First-principles data

Pb7CaSe8 in P4/mmm, large pair separation / r²SCAN / shortest Ca–Ca distance: 6.156 Å
high-pressure orthorhombic FeP4(110) surface, film thickness 8.9 Å / GGA-PBEsol / IP: 5.33 eV
GaAg2AuLa4 in R-3m / HSE / calculated band gap Eg: 0.00 eV
Zn2Ag3CuSi2S8 in P1 / HSE12s / calculated band gap Eg: 2.71 eV
HfZrIrW3 in R3m / r²SCAN / K0: 238 GPa
AlIr3V2(110) surface in P4/mmm, film thickness 7.9 Å / r²SCAN / workfunction: 4.88 eV
Al2U in Fd-3m, Sr at the U position (Sr_U), on 1 of 8 sublattice sites / DFT-LDA (remark: doubtful: it includes the strain energy of another functional's geometry) / energy of substitution: 0.06 eV
ScRbTe2 in P63/mmc / GAM / CBM effective mass: 0.72 m_e